Calculated properties

r²SCAN+rVV10 run on MoF6 adsorbate on a clean InP(110) substrate, molecular adsorption, coverage 0.68 nm⁻² finished: Bader charge on the adsorbate (net, positive for electron loss) = -0.67 e, adsorption-induced change in vacuum level, ΔE_vac = 0.44 eV
ωB97M-V/C-PCM//B3LYP-D4 run on Si–N bond cleavage in the silicon nitride cluster model Si(NHSiH3)2(NH2)-NH2 by F⁻ with NH4⁺ in aqueous solution, with 3 extra water molecules treated explicitly, 1 mol L⁻¹ preassembled etchant, via an associative pathway (remark: this method missed its lab check; the change with temperature is unreliable; ωB97M-V's Si-N barriers are far below those from measured etch rates) finished: log10 of the Eyring rate constant per bond (s⁻¹) at 80 °C and 1 M preassociated etchant = 3.4
HSE06 on r²SCAN geometries run on amorphous In-Ga-Zn-O (In:Ga:Zn = 5:1:3), In atom (bonded to 6 O; 2.62 Å from the defect) at interstitial H (charge -1; as a hydroxyl; nearest metals Zn at 2.6 Å, In at 2.6 Å, Ga at 2.6 Å, Zn at 2.6 Å and Ga at 2.7 Å) (remark: such values missed their lab check, which had only other elements; a learned potential made the glass; it may ionize in a larger cell; metals trap two of the electrons, and in HSE06 such forms are almost never as stable as charge +1; includes a lasting rearrangement of the glass) finished: C_Q (e²qQ/h) of ¹¹⁵In = 169 MHz
optB88-vdW//rev-vdW-DF2 run on reaction Rh(acac)2* + H* → Rh(acac)* + Hacac* on Al/Rh-terminated RhAl(110), Hacac: acetylacetone (enol), acac: acetylacetonate (remark: the same calculation in rev-vdW-DF2 missed its lab check; the saddle is only one stage's, and another may be higher; a lower path, on which other bonds change too, may exist; the barrier may be far too high, as the path may not begin at the reactant's lowest pose; DFT didn't follow the whole path) finished: E_act vs. separately adsorbed reactants = 1.66 eV
r²SCAN+rVV10 run on (111)-oriented silicon in which every top surface atom carries one H atom, etch step (*Si)3Si(OH) + H2O(g) + NH3(g) → (*Si)2Si(OH)2 + *SiH + NH3(g) (H2O breaking the Si-Si back bond, with NH3 as the proton's relay), in-plane cell area of 1.15 nm² (remark: its k-points omit Γ, so the gap may be too wide) finished: highest occupied level of the slab relative to the vacuum level before reaction = -4.98 eV, slab LUMO energy vs. vacuum before the reaction step = -3.56 eV, top of the slab's occupied states relative to vacuum at the end of the step, with any evolved gas removed = -4.97 eV, slab LUMO energy vs. vacuum after reaction, with any gas-phase product removed = -3.49 eV
r²SCAN+rVV10 run on silanol-terminated SiO2(101) in the α-cristobalite structure, α_OH = 4.9 OH/nm² (single silanols only), reaction O-H* + SbI3 → O-SbI2* + HI (first ligand exchange), surface supercell of 1.63 nm² finished: ΔE_ZPE of the intrinsic activation barrier (adsorbed state → TS) = -0.13 eV, zero-point vibrational energy (ZPVE) correction to the TS energy, relative to the separated reactants = -0.13 eV, zero-point energy correction to the adsorption energy before reaction = 0.00 eV, change in zero-point energy from the separated reactants to the separated products = -0.15 eV
r2SCAN run on TaSi2 in No. 180, substrate-free layer, 1.61 nm thick, parallel to the (10-10) plane, [0001] transport at 300 K, 23-atomic-layer slab with two Si-terminated surfaces, each cleaved 0.66 Å above the underlying Si layer (remark: not checked against measurements) finished: width-normalized ballistic conductance at ΔE_F = -0.2 eV = 3.94 G₀/nm, width-normalized ballistic conductance at ΔE_F = -0.1 eV = 4.62 G₀/nm, width-normalized ballistic conductance at ΔE_F = +0.1 eV = 5.31 G₀/nm, width-normalized ballistic conductance at ΔE_F = +0.2 eV = 4.14 G₀/nm
HSE06 run on Si vacancy near the interface of nitrided SiO2 on Si(110), on the Si side, 2.7 Å from interface 1, site with 4 Si nearest neighbors, Fermi level at the Si valence band maximum, Si reservoir (remark: one site in one model; not checked against measurements) finished: formation energy of the -1 charge state = 4.33 eV
r²SCAN+rVV10 run on OH-terminated amorphous HfO2 (6.7 OH nm⁻²), band of the O-H stretch of OH bonded to Hf and Mo (one mode per cell) at the reacting site after the step O-H* + MoO2Cl2 → O-MoO2Cl* + HCl, simulation cell of 1.2 nm² (remark: one small patch, and a learned potential made the glass; the product may have lower forms) finished: d_avg of the bonds involved in the stretching mode = 0.967 angstrom, Cartesian force constant of the bonded pair projected onto the bond axis = 47.3 eV/Å²
HSE06 ΔSCF run on GeO2/Ge(001) (model 2), O atom (bonded to 2 Ge at 1.77 to 1.80 Å with an angle of 134°; 3.5 Å from the defect's centre; 0.3 Å into the Ge from the interface) at a Ge dangling bond (backed by three Ge) (charge -1; 2.0 Å into the Ge from the interface) in a stack (remark: atoms' shifts narrowly missed their lab check; one small model of the interface; includes this model's interface dipole) finished: O 1s core-level shift with respect to the mean binding energy in the interior of a-GeO2 without the defect = -1.68 eV
harmonic transition-state theory on r²SCAN+rVV10//rev-vdW-DF2 run on the reaction Al(CH3)2* + PtF6* → Al(CH3)2F* + PtF5* on Pt(111) (remark: the same calculation in rev-vdW-DF2 missed its lab check on barriers; a bond is so stretched that an adsorbate may be little more than its pieces; only an estimate, as no saddle converged; a reactant or product has no intact minimum) finished: lg(k_rev/s⁻¹) at 300 °C, site-normalised, unit coverages = -3.3
r2SCAN run on AlRu in No. 221, scandium diffusion via vacancies, starting from an Sc_Ru–V_Ru pair, whose minimum-energy arrangement puts Sc on the Al sublattice (remark: this method missed its lab check; an upper bound) finished: Q at fixed vacancy concentration = 2.04 eV
DD-PBE0 on HSE06 geometries run on ZrSiO4 in No. 141, oxygen vacancy neighboring the oxygen vacancy, charge +1, spin 1/2, about C2v symmetry, nucleus: Zr with 7 O at 2.05 to 2.25 Å, 3.7 Å from the atom with the most spin, mean of 2 alike (remark: not checked against measurements) finished: ⁹¹Zr quadrupole coupling constant C_Q = -50.6 MHz
ωB97X-D3(BJ) run on bimolecular gas-phase exchange PtH(CH3)(CO)2 + BH3 → PtH2(CO)2 + BH2CH3 finished: ΔS_rxn at 298 K and 1 bar = 16.7 J/(mol K), ΔZPVE from reactants to products = 1.0 kJ/mol
rev-vdW-DF2 run on adsorbed Hf(HBr)(NH2)Br2 on Hf/N-terminated HfN(100) (remark: this method missed its lab check; a structure isn't fully relaxed; a bond is so stretched that an adsorbate may be little more than its pieces; some starts fell apart, so it may be short-lived) finished: energy of formation from Hf(s), HBr(g), NH3(g) and H2(g) = -6.80 eV
harmonic transition-state theory on rev-vdW-DF2 run on the reaction Al(N(CH3)2)2(iPr-amd)* → Al(N(CH3)2)(iPr-amd)* + N(CH3)2* on Al/Cu-terminated η2-CuAl(001) (axes b < c < a), iPr-amd: N,N'-diisopropylacetamidinate (remark: this method missed its lab check on barriers) finished: decadic logarithm of the forward rate coefficient in s⁻¹ at 200 °C = 8.6, decadic logarithm of the forward rate coefficient in s⁻¹ at 300 °C = 9.4, decadic logarithm of the forward rate coefficient in s⁻¹ at 400 °C = 9.9, lg(k_rev/s⁻¹) at 300 °C, site-normalised, unit coverages = 7.7, reactive sticking coefficient at 300 °C (log10) = 0.0
r2SCAN run on Zr diffusion along the Σ7 (21-30)[0001] symmetric tilt grain boundary in hcp Ru (remark: this method missed its lab check) finished: relative stability of substitutional Zr (energy above the lowest-energy Zr state there) = 0.00 eV, ΔE(Zr_Ru–V_Ru) vs. the lowest-energy Zr configuration there = 1.12 eV, interstitial or interstitialcy Zr defect energy, with the most stable Zr state there as zero = 0.92 eV
r²SCAN+rVV10 run on clean GaAs(110), reaction Ga(CH3)3(g) → Ga(CH3)2* + CH3* (dissociative adsorption; Ga(CH3)2 goes to the P atom and CH3 to the Ga atom) at two bonded surface atoms (bare Ga and bare P), 1.35 nm² cell (remark: not checked against measurements) finished: adsorption energy of the reactant before it reacts (negative values mean binding) = -1.09 eV, reaction energy from separated reactants to product = -1.58 eV
HSE06 on r²SCAN geometries run on amorphous In-Ga-Zn-O (In:Ga:Zn = 2:1:3), In atom (bonded to 5 O; to 6 O without the defect; 2.36 Å from the defect) at interstitial H (charge -1; as a hydroxyl; nearest metals Zn at 2.2 Å, In at 2.4 Å, In at 2.6 Å, Zn at 2.7 Å and Zn at 2.8 Å) (remark: such values missed their lab check, which had only other elements; a learned potential made the glass; it may ionize in a larger cell; metals trap two of the electrons, and in HSE06 such forms are almost never as stable as charge +1) finished: C_Q (e²qQ/h) of ¹¹⁵In = -139 MHz
harmonic transition-state theory on rev-vdW-DF2 run on reaction H2O2* → 2 OH* on Ir(111) precovered with 2.5 Me-amd per nm², 1.61 nm² cell, Me-amd: N,N'-dimethylacetamidinate (remark: this method missed its lab check on clean surfaces' barriers; any barrier to entering the layer is left out) finished: log10 of the reactive sticking coefficient at 300 °C, neglecting site blocking by the layer = 0.0
HSE06 run on zinc-blende GaAs in F-43m, W on Ga's site, charge +1, spin 1, about Td symmetry, nucleus: As with 1 W at 2.46 Å and 3 Ga at 2.49 Å, 2.46 Å from the atom with the most spin, mean of 4 alike finished: ⁷⁵As nuclear quadrupole coupling constant = -47.1 MHz, η_Q = 0.00, spin density integrated over the atom's Voronoi cell = -0.008 electrons, atomic s spin population ρ_s (PAW sphere) = -0.004 electrons, site-projected net spin of p character (PAW sphere) = -0.037 electrons, integrated d spin density inside the atomic PAW sphere = 0.010 electrons
r²SCAN ΔSCF on HSE06 geometries run on amorphous HfO2 on amorphous InGa3Zn2O8, O atom (bonded to 1 Zn at 2.08 Å, 1 Hf at 2.15 Å and 1 In at 2.20 Å; 4.5 Å from the defect's centre; 1.9 Å into the amorphous InGa3Zn2O8 from the interface) at an O vacancy (charge +2; 2.0 Å into the amorphous HfO2 from the interface) in a stack (remark: atoms' shifts narrowly missed their lab check; one small model of the interface) finished: O 1s core-level shift with respect to the mean binding energy in the interior of a-InGa3Zn2O8 without the defect = -0.16 eV
r²SCAN+rVV10 on rescaled r²SCAN geometries run on TiB2 in P6/mmm, N trapped at a vacancy of B, N next to 3 B (remark: not checked against measurements) finished: binding energy E_b between the vacancy and the N interstitial (zero-point vibrations omitted, positive if binding is favourable) = 4.99 eV, trapping energy of interstitial nitrogen at the vacancy (positive if trapping is favourable, including r2SCAN zero-point energy) = 5.04 eV
HSE06//r²SCAN+rVV10 run on restructured a-Si3N4 with NH2 and NH groups after adsorption of 3.4 HCl molecules per nm², removal of one surface atom as NH3(g), cell area 1.16 nm² (remark: not checked against measurements; a rebuilt layer, which a real surface needn't reach; an upper bound; one patch of a glass that a learned potential made; the starting surface has a lower form) finished: removal energy at the easiest site found, with any ligands taken from the surface = 0.97 eV